Computed values

- silver calcium tin chloride Ag$_2$CaSnCl$_6$ in R3: DFT-LDA (remark: doubtful) hole mass (harmonic mean over directions) 1.201 m_e
- Na3TaSeS3 in Cm: r2SCAN meta-GGA (remark: doubtful) hole mass (harmonic mean over directions) 2.168 m_e
- barium gold oxide BaAu$_2$O$_2$ in I4$_1$/amd: DFT (PBEsol) hole mass (harmonic mean over directions) 0.358 m_e, shear modulus (Hill average) 9.46 GPa, Young's modulus (Hill average) 27.16 GPa, elastic constant C11 90.02 GPa, elastic constant C12 35.32 GPa
- BSeF in Amm2: rVV10 hole mass (harmonic mean over directions) 0.703 m_e, shear modulus (Hill average) 9.89 GPa, Young's modulus (Hill average) 25.48 GPa, Poisson's ratio (Hill average) 0.288
- Mg$_2$La$_2$CuAgP$_4$ in Cm: mTASK hole mass (harmonic mean over directions) 0.425 m_e
- In$_4$AlAs$_2$Sb$_3$ in Cm: r2SCAN meta-GGA (remark: doubtful: the gap is so narrow that the bands may be inverted) hole mass (harmonic mean over directions) 0.050 m_e
- barium calcium cadmium antimonide BaCaCdSb$_2$ in Cmc2$_1$: DFT-LDA (remark: doubtful: the gap is so narrow that the bands may be inverted) hole mass (harmonic mean over directions) 0.182 m_e
- K2ThSnSe3S in Pm: r2SCAN+D3(BJ)-ATM hole mass (harmonic mean over directions) 0.592 m_e